Calculated properties

ScMgNi4 (F-43m) | r²SCAN | nearest-neighbour spacing d(Ni–Ni): 2.39 Å | Mg–Ni nearest-neighbor distance: 2.81 Å | Sc–Ni nearest-neighbor distance: 2.82 Å